Task: estimate the r²SCAN result for interstitial H next to interstitial O in cubic Y2O3 (Ia-3) (charge -1, C1 symmetry, atom: the defect's H, with 1 O and 3 Y as neighbours).
Answer: distance H···O (to the nearest acceptor that the O-H faces) 1.48 Å, distance O···O (to the nearest acceptor that the O-H faces) 2.44 Å and angle O-H···O (to the nearest acceptor that the O-H faces) 158 degrees

Task: estimate the r²SCAN result for interstitial H next to interstitial H in rhombohedral LaAlO3 (R-3c) (charge +2, Ci symmetry, atom: one of the defect's two H, with 1 O and 2 La as neighbours).
Answer: distance H···O (to the nearest acceptor that the O-H faces) 1.83 Å, distance O···O (to the nearest acceptor that the O-H faces) 2.59 Å and angle O-H···O (to the nearest acceptor that the O-H faces) 132 degrees